Computed values

MoOI3(ads) → MoOI2(ads) + I(ads) on Mo(110) at a Si precoverage of 14.3 nm⁻², 1.12 nm² cell / harmonic transition-state theory on rev-vdW-DF2 (remark: this method missed its lab check on clean surfaces' barriers; the surface itself rearranges) / common logarithm of the rate constant of the back reaction in s⁻¹ per site, at 300 °C and unit coverages: 7.4
SiF2I2* → SiFI2* + F* on the Si-terminated (10-11) surface of hexagonal MoSi2 / harmonic transition-state theory on RPBE//rev-vdW-DF2 (remark: an adsorbate has partly split) / common logarithm of the rate constant of the back reaction in s⁻¹ per site, at 300 °C and unit coverages: 0.6
decomposition of adsorbed Ru(PF3)5 to adsorbed Ru(PF3)4 and adsorbed PF3 on Ru(0001) with 3.8 preadsorbed N atoms per nm², 1.59 nm² cell / harmonic transition-state theory on RPBE//rev-vdW-DF2 (remark: an adsorbed state may be short-lived; the barrier may be too high, as the path starts above the reactants' lowest state; further bonds break past the saddle) / common logarithm of the rate constant of the back reaction in s⁻¹ per site, at 300 °C and unit coverages: -11.9